Computed values

Q: What does DFT (r2SCAN) give for cerium substituting for aluminum (CeAl) in wurtzite AlN (No. 186)?
A: The Bader charge of the Ce atom in charge state +1 is 2.04 e, the Bader charge of the Ce atom in charge state 0 is 1.77 e and the Bader charge of the Ce atom in charge state -1 is 1.43 e.